an O vacancy near the interface of Al2SiO5 on GaN(0001), 0.8 Å into the amorphous Al2SiO5 from interface 1, the Ga face, (0001), of GaN against Al2SiO5, total charge +2, reaction: H in the O vacancy + H on a nearby anion → the vacancy + H2 / r²SCAN + harmonic transition-state theory (remark: one path at one site in one model; only H's modes are counted; no tunnelling; not checked against measurements) / factor by which the reverse reaction is faster with hydrogen than with deuterium at 125 °C 3.1 / factor by which the reverse reaction is faster with hydrogen than with deuterium at 400 °C 2.4
α-cristobalite SiO$_{2}$(101) with a single-silanol surface concentration of 4.9 × 10¹⁴ cm⁻², reaction Al-O-H* + InMe3 → Al-O-InMe2* + CH4 (next cycle's ligand exchange; following O-H* + AlMe3 → O-AlMe2* + CH4 and then O-AlMe2* + H2O → O-AlMe(OH)* + CH4 and then O-AlMe(OH)* + H2O → O-Al(OH)2* + CH4; the grafted Al is bonded to one O and one OH of the surface), A$_{cell}$ = 1.63 nm² / r²SCAN+rVV10 (remark: the reference surface relaxed to a lower form; the starting fragment isn't quite the equation's; charges from the smooth valence density) / net charge on the reacting In atom from Bader analysis of the transition state 1.33 e / net charge on the reacting C atom from Bader analysis of the transition state -0.42 e
near-interface V_O in a ZrO$_{2}$/SiO$_{2}$/Si(001) heterostructure, 2.3 Å into the amorphous SiO2 from interface 3, the second interface of SiO2 with ZrO2, at a site bonded to 2 Si, Fermi level at the VBM of Si, against O2 molecules / HSE06 hybrid DFT (remark: one site in one model; not converged with the cell's size; not checked against measurements) / formation energy, charge state +1 6.58 eV
amorphous 1:2:1 indium-gallium-zinc oxide, Zn atom (neighbours O at 2.04, 2.04, 2.04 and 2.39 Å; H at 1.64 Å; nearest metal Ga at 2.92 Å; 1.64 Å from the defect) at an O vacancy holding one H (charge -1; as H on metal; the missing O was bonded to 1 In, 1 Ga and 1 Zn; nearest metals Ga at 1.6 Å, Zn at 1.7 Å, In at 2.5 Å, Zn at 3.2 Å and Ga at 3.2 Å) / LAK ΔSCF on r²SCAN geometries (remark: not checked against measurements; a learned potential made the glass; metals trap two of the electrons, and in HSE06 such forms are almost never as stable as charge +1; without the cell's charged background, about 0.2 eV higher per unit of positive charge) / XPS chemical shift ΔE$_{b}$ of the Zn 2p level relative to its mean in the defect-free film 0.13 eV
a-InGaO (In:Ga = 1:5), Ga atom (bonded to 4 O; 2.32 Å from the defect) at interstitial H (charge -1; as H on metal; nearest metals Ga at 1.7 Å, In at 1.8 Å, Ga at 2.3 Å, In at 2.8 Å and Ga at 3.6 Å) / r2SCAN meta-GGA (remark: such values missed their lab check; a learned potential made the glass; usually not the lowest form at this charge) / nuclear quadrupole coupling constant C_Q of ⁷¹Ga 23.4 MHz / EFG asymmetry parameter η 0.21
amorphous In-Ga-Zn oxide (In:Ga:Zn = 4:1:1), O atom (bonded to 3 In and 1 Zn at 1.94 to 2.20 Å), defect-free, quenched sample 7 / r²SCAN with semicore states (remark: such values missed their lab check; a learned potential made the glass) / C_Q(¹⁷O) -2.77 MHz
aminated monoclinic HfO2(001), with 3.8 bridging NH2 and 3.8 bridging OH per nm², then modified (NH2 replaced by Cl: 3.8 per nm²), recoil ejection of HfCl from the surface, collective kick of the HfCl unit (shared ligands in) along the surface normal, outward, 5 Hf–O and 1 Cl–Hf bonds to the surface, Hf at −2.26 Å relative to the highest atom, 1.06 nm² cell, 0 K / r2SCAN meta-GGA (remark: on a coarse k-mesh that may miss the band edges) / calculated energy gap of the slab prior to the recoil event 4.27 eV
first transition state in the aqueous cleavage of the Si-H bond of Si(SiH3)3-H (a cluster model of silicon) by F⁻, 6 further explicit waters, etchant at 1 mol/L, associative path; at this point: Si-F forms / B3LYP-D4/C-PCM / d(Si–H) for the bond to the leaving group 1.484 angstrom / magnitude of the imaginary vibrational frequency 50 cm^-1 / incipient Si–F bond length 2.036 angstrom / angle between the incoming and leaving groups at the reaction center 83 deg
elementary step Si$_{3}$H$_{8}$* → SiH$_{3}$SiHSiH$_{3}$* + H* on the Si termination of tetragonal WSi$_{2}$(112) at 18.5 nm⁻² W precoverage, slab cell with a surface area of 1.24 nm² / r²SCAN+rVV10//rev-vdW-DF2 (remark: the same calculation in rev-vdW-DF2 missed its lab check on clean surfaces' barriers; an adsorbate has partly split; an adsorbed state may be short-lived; the layer is metastable; only an estimate, as no saddle converged; a reactant or product has no intact minimum; the top lies below the separated reactants or products) / activation barrier for the back reaction starting from separately adsorbed products -0.31 eV
polar orthorhombic (Pca21) HfO2 with Sn on 6.25% of the cation sites, clamped to the polar phase's (001) plane at 0% biaxial strain, in its own lowest orientation, one quasi-random Hf30Sn2O64 cell / GGA-PBEsol (remark: not checked against measurements) / min(a$_{pc}$, b$_{pc}$, c$_{pc}$) 5.017 angstrom / intermediate pseudocubic lattice parameter 5.046 angstrom / longest pseudocubic lattice parameter 5.234 angstrom
orthorhombic Si$_{2}$N$_{2}$O (space group Cmc2$_{1}$), antisite oxygen on the nitrogen sublattice, spin magnetic moments of 1 and 0 μB in charge states 0 and -1, respectively, metastable in charge state -1 / HISS (remark: one charge is never the lowest (negative U); such values missed their lab check) / full width at half maximum of the emission band at 0 K for hole capture at charge -1 0.72 eV
a-InZnO (In:Zn = 1:3), O atom (bonded to 2 In and 2 Zn; 3.39 Å from the defect) at an O vacancy holding one H (charge +1; as H on metal; the missing O was bonded to 3 In and 1 Zn; nearest metals In at 2.0 Å, In at 2.3 Å, Zn at 2.6 Å, In at 2.7 Å and In at 3.6 Å) / LAK on r²SCAN geometries (remark: such values missed their lab check; a learned potential made the glass) / C_Q(¹⁷O) 2.52 MHz
isolated Mg adatom on Pt(111) at an A step (square microfacet) / r²SCAN+rVV10 (remark: the slab's magnetism may be an artefact) / adsorption energy difference between the foot of the step and the terrace (step minus terrace, negative if the step is favored) -0.960 eV
bilayer of MoSiGeN4 (N-Ge-N-Mo-N-Si-N from the bottom) on WSi2N4 in AbBcBbA CaAbAaC stacking, bottom-up stacking notation, uppercase anions, strained into a commensurate 1×1 cell / HSE06 on r²SCAN+rVV10 geometries (remark: not checked against measurements) / absolute Γ-point VBM position (referenced to the vacuum above) -4.965 eV / layer 1 character of the valence-band maximum (bottom layer = 1) 99 % / layer 2 character of the valence-band maximum (bottom layer = 1) 1 % / K-point conduction-band minimum (CBM) measured from the upper-surface vacuum level -3.635 eV / contribution of layer 1 from the bottom to the conduction band minimum 0.00 % / contribution of layer 2 from the bottom to the conduction band minimum 100 %
gaseous AlMe2(OPh), name: dimethyl(phenoxo)aluminium / CCSD(T)//ωB97X-D3(BJ) (remark: not checked against measurements) / ionization energy without geometry relaxation 8.38 eV / AIE 7.95 eV / electron affinity E(optimized neutral) − E(optimized anion) 0.29 eV / vertical electron detachment energy of the anion 1.23 eV
bixbyite In$_{2}$O$_{3}$, indium-site aluminum, charge +1, C2 symmetry, local vibrational mode: the 2nd highest of 2, mostly of atoms other than the defect's Al, in a phonon gap / HSE06 at r²SCAN's lattice (remark: its lab check passed, but had no case like this; may lie within the host's longitudinal optical band) / wave number within the harmonic approximation 269 cm^-1
Ru(0001)-(2×2)-O (hcp hollow, 1/4 ML), band of the bend of CH bonded to two C and Ru (mixed with the C-C stretch of CH bonded to two C and Ru; the 5th highest in wavenumber of 7 such; 2 modes per cell) at the reacting site after the step RuCp2 → Ru(C5H5)* + C5H5*, 1.0 nm² per periodic cell / r²SCAN+rVV10 (remark: such values missed their lab check in r2SCAN+rVV10; the product may have lower forms) / intensity-weighted centroid of the harmonic frequencies 956 cm^-1 / vibrational wavenumber in the harmonic approximation with hydrogen exchanged for deuterium 745 cm^-1
substitutional W (for Al) at the NiAl/wurtzite-AlN (110)/(000$\bar{1}$) coincidence interface, AlN N-terminated, 1 solute per 0.93 nm², 8:11 surface unit cell match, twist angle 12.4°, AlN strain 3.7% and -2.7% / RPBE (remark: not checked against measurements; an idealized interface, with no sites tried inside the AlN) / minimum segregation energy over all sites, relative to a substitutional site in bulk NiAl (negative if bound) -0.45 eV
cubic Ir (space group Fm$\bar{3}$m), brittle cleavage along a (111) sheet of Ti solutes occupying Ir lattice sites, 3.91 Ti atoms/nm² (1 per 4 primitive surface cells), charge-neutral supercell, cleaved between atomic layers 2.22 Å apart / r2SCAN meta-GGA (remark: not checked against measurements) / change in rigid work of separation per Ti atom relative to the pure crystal 0.54 eV / ideal cleavage strength (rigid separation) 43.0 GPa / peak traction change Δσ$_{max}$/σ$_{max}$,0 relative to the pure crystal 1.3 %
TaN (space group P-6m2), Cd on N's site / RPBE on r²SCAN geometries (remark: not checked against measurements; a structure wasn't relaxed in its final electronic state; may not be converged with the cell's size) / Cd impurity formation energy, referenced to bulk Cd and N$_{2}$ 12.77 eV
amorphous 4:2:3 indium-gallium-zinc oxide, O atom (neighbours Zn at 2.01 Å (which has 5 O), In at 2.15 Å (5 O), In at 2.22 Å (6 O), In at 2.24 Å (5 O)), defect-free quenched configuration #5, spectral broadening 1 eV, measured ZnO peak used as the energy calibration standard / LAK with a full core hole on r²SCAN geometries (remark: such values missed their lab check; a learned potential made the glass) / O K-edge absorption onset at a cross section of 0.25 Mb 531.60 eV / E$_{centroid}$ (O K-edge XAS, 528–548 eV) 538.34 eV / O K-edge XANES peak energy (peak 1 of 3) 533.2 eV / energy of the 2nd of 3 maxima in the oxygen K-edge X-ray absorption spectrum 539.4 eV / photon energy at the 3rd of 3 O K-edge absorption maxima 542.3 eV
interstitial H in amorphous In-Mg oxide (In:Mg = 5:1), 145-atom sample no. 1 / r2SCAN meta-GGA (remark: a learned potential made the glass; not checked against measurements; the RPA puts such levels lower in energy) / depth of the (+1/-1) level below the conduction band edge with each charge state at its most stable site and only the hydride counted at -1 -1.33 eV
bare Si0.5Ge0.5(100), with buckled dimers (p(2×2)), recoil ejection of Ge from the surface, kick along the outward normal to the Ge atom, which has 3 Ge-Ge and 1 Ge-Si bonds to the surface and lies 1.50 Å below the highest atom, 1.22 nm² cell at 0 K / RPBE on r²SCAN geometries (remark: not checked against measurements) / energy cost of removing a neutral germanium atom with all atomic positions fixed 5.71 eV
the reactant complex of the gas-phase ligand exchange Pt(CH3)2F4 + Al(CH3)3 → Pt(CH3)3F3 + Al(CH3)2F, singlet / ωB97M-V//ωB97X-D3(BJ) (remark: not checked against measurements) / 298 K enthalpy referenced to the isolated reactants -80.0 kJ mol⁻¹
reaction Al(CH3)3* → Al(CH3)2* + CH3* on Al/Ni-terminated NiAl(110) precovered with 2.4 dmap per nm², 1.64 nm² cell, dmap: 1-dimethylamino-2-propoxide / r²SCAN+rVV10//rev-vdW-DF2 (remark: this method puts whole depositions too far uphill; the layer rearranges into a higher form than its reference, and a lower one may exist; the layer rearranges into a lower form than its reference; the layer has a lower arrangement that the search missed) / reaction energy with each species adsorbed separately -0.69 eV
amorphous Ga$_{2}$O$_{3}$, O atom (bonded to 3 Ga; 3.61 Å from the defect) at an O vacancy holding one H (charge +1; as H on metal; the missing O was bonded to 3 Ga; nearest metals Ga at 1.8 Å, Ga at 2.1 Å, Ga at 2.4 Å, Ga at 3.2 Å and Ga at 3.5 Å) / HSE06 on r²SCAN geometries (remark: such values missed their lab check; a learned potential made the glass) / C_Q(¹⁷O) 6.51 MHz
hexagonal GaN (space group P6$_{3}$mc), primary N recoil, WZ, PKA coordinated by 4 Ga, 192 atoms, 0 K, [0.45 -1 0.55 0.56] recoil, 32° to a PKA→bonded neighbor vector, impact parameter b = 1.0 Å for Ga 1.6 Å downrange, single run, E$_{PKA}$ = 15.7 eV / r2SCAN meta-GGA (remark: not checked against measurements) / trajectory maximum of E$_{pot}$ − E$_{pot}$(perfect crystal) 13.72 eV
CaO (bulk) (space group Fm-3m), etch reaction CaO(s) + 2 HCl(g) + 2 CO(g) → CaCl2(CO)2(g) + H2O(g) / r²SCAN+rVV10 / overall energy of reaction per atom etched 0.10 eV
SiH3Cl adsorbed on Si-terminated IrSi(011) (axes b < a < c) precovered with 4.4 PF3 per nm², 1.57 nm² cell / r²SCAN+rVV10//rev-vdW-DF2 (remark: the same calculation in rev-vdW-DF2 missed its lab check on clean surfaces; an adsorbed state may be short-lived) / shift in adsorption energy vs. the clean surface (positive if weaker) 0.13 eV
gaseous CoCp(SMe2)⁺, quartet, cation of: (cyclopentadienyl)(dimethyl sulfide)cobalt / ωB97X-D3(BJ) / charge on the Co atom from Hirshfeld population analysis (HPA) 0.38 e / total Hirshfeld charge of the cyclopentadienyl group 0.17 e / Hirshfeld partial charge on the dimethyl sulfide ligand 0.45 e / unpaired spin population on cobalt from Hirshfeld analysis 2.56 / Hirshfeld spin population on the Cp ligand 0.38 / Hirshfeld spin population on the dimethyl sulfide ligand 0.06
CHCHCHCHCHCHO(a) → CHCHCCHCHCHO(a) + H(a) on the Rh(100) facet / harmonic transition-state theory on r²SCAN+rVV10//rev-vdW-DF2 (remark: the same calculation in rev-vdW-DF2 missed its lab check on barriers) / log10 of the rate constant of the forward reaction in s⁻¹ at 200 °C 9.8 / log10 of the rate constant of the forward reaction in s⁻¹ at 300 °C 10.3 / log10 of the rate constant of the forward reaction in s⁻¹ at 400 °C 10.7 / log10(k$_{rev}$/s⁻¹) at 300 °C, per site at unit coverages 5.6
hydroxylated α-Al2O3(0001), with 15.3 bridging OH per nm², reaction O-AlMeCl* + N2O → O-AlCl(OMe)* + N2 (oxidant's insertion; following O-H* + AlMe2Cl → O-AlMeCl* + CH4; the grafted Al is bonded to one O and two OH of the surface), 1.37 nm² cell / transition-state theory on r²SCAN+rVV10 (remark: not checked against measurements) / decadic logarithm of the unimolecular rate constant (s⁻¹) for reaction of the adsorbed complex at 300 °C -2.1 / decadic logarithm of the unimolecular rate constant (s⁻¹) for reaction of the adsorbed complex at 400 °C -0.1